At the r2SCAN meta-GGA level, La2MgIr3Ge4 [P-4m2] shows a Ge 4s PDOS per atom integrated over occupied states of 1.4, a centre of gravity of the occupied Ge 4s states with respect to the Fermi energy of -9.09 eV, a Ge 4p PDOS per atom integrated over occupied states of 2.9 and a centre of gravity of the occupied Ge 4p states with respect to the Fermi energy of -3.39 eV.
At the r2SCAN meta-GGA level, AlTaO4 [I41md] shows a B/G ratio of 1.84, a longitudinal wave speed cL of 7.50 km/s, a vt of 4.21 km/s, a Debye sound velocity vD of 4.68 km/s, a θ_Debye of 641 K and a κ_min of 1.9 W m-1 K-1.
According to r2SCAN meta-GGA, monoclinic Ti3FeRh4 [C2/m, #12] has a DOS(EF) of 0.63 per eV per atom.
According to r2SCAN+SOC, Ni3VSe3S [R3m] has a Ni orbital magnetic moment (spin quantization axis along c) of 0.051 Bohr magnetons, a V orbital magnetic moment (spin quantization axis along c) of -0.007 Bohr magnetons, a local orbital moment on Ni for spin quantisation along the a axis of 0.053 Bohr magnetons and a local orbital moment on V for spin quantisation along the a axis of -0.003 Bohr magnetons.
According to r2SCAN meta-GGA, Li4PaPu3S8 [R-3m] has a formation enthalpy of -1.86 eV per atom.
According to r2SCAN meta-GGA, orthorhombic CaLaGe2 [Amm2, #38] has an elastic tensor component C11 of 113 GPa, an elastic tensor component C12 of 40.1 GPa, an elastic tensor component C13 of 22.1 GPa, an elastic tensor component C22 of 113 GPa, an elastic tensor component C23 of 37.8 GPa and an elastic tensor component C33 of 115 GPa.
According to r2SCAN+rVV10, monoclinic KCuSnTe3 [P21/m, #11] has a Cu quadrupolar coupling constant CQ (absolute value) of 11.7 MHz, a highest-frequency Cu NQR line of 5.84 MHz, a tin electric field gradient (Vzz) of -4.64 ×10²¹ V/m² and an EFG asymmetry parameter η at the Sn site of 0.07.
At the r2SCAN meta-GGA level, monoclinic Hf3C2O [C2/m, #12] shows a V/N of 12.3 Å^3/atom.